- Tl$_3$Na$_2$Br$_5$ [C2/m, monoclinic]: hybrid DFT (HSE06) calculated band gap 3.5 eV
- MgVO3 [Cmcm]: TM formation energy -2.6 eV/atom
- sodium carbodiimide [C2/m, monoclinic], (1 0 0) face, 7.1 Å film: sX-LDA ionization potential 4.6 eV
- Ni$_2$Zr$_5$ [C2/c, monoclinic], (0 0 1) face, 9.3 Å film: DFT (r2SCAN) work function 3.6 eV
- MnFe6PtNi2 [P4mm], Co substituting for Fe (next to 4 Fe and 8 Ni), 16.7% Co: DFT (PBEsol) (remark: doubtful) density of states within about 0.4 eV of the Fermi level 1.139 states/eV per atom, spin polarisation near the Fermi level -29.45 %, net spin moment of the cell 12.87 μB, largest spin moment on one atom 2.650 μB
- PtCr [P4/mmm, tetragonal], neutral vacancy on the chromium sublattice (V$_\text{Cr}$), 32-atom cell, Cr-rich: DFT (PBEsol) (remark: not the ground state; doubtful: the cells may be in different spin or electronic states, so their differences needn't come from the stated change) formation energy -2.6 eV
- WNbGeSi$_3$ [P4mm, tetragonal], neutral vacancy on the germanium sublattice (V$_\text{Ge}$), 24-atom cell, from the pure elements: DFT (r2SCAN) formation energy 2.6 eV
- BiSr$_2$SbO$_6$ [R3, rhombohedral]: hybrid DFT (HSE06) formation energy -2.1 eV/atom